F diffusion along the Σ5 (210)[001] symmetric tilt grain boundary in bcc Mo; r2SCAN meta-GGA (remark: this method missed its lab check); interstitial F migration energy along [001] 0.55 eV; interstitial F migration energy along [12̄0] 1.78 eV